{"formula": "monoclinic HfO2", "sg": "P21/c", "case": "Cd on Hf's site, charge -1, spin 1/2, about C1 symmetry, nucleus: Hf with 7 O at 2.08 to 2.16 Å, 2.08 Å from the atom with the most spin", "xc": "HSE06", "remark": "this charge is never the stable one; the isotropic part lacks core polarization", "A_iso(¹⁷⁷Hf) [MHz]": -22.0, "¹⁷⁷Hf dipolar HFC A_dip (A∥ = A_iso + 2A_dip) [MHz]": 0.57}